HfB2 (hafnium diboride), thin film exposing the (10-11) face, thickness ≈ 15 Å by DFT-r2SCAN → E_vac − E_F 4.29 eV
MgHf2Ni4Al(10-10) slab (space group No. 164), film thickness 7.1 Å by DFT-PBEsol → E_vac − E_F 4.00 eV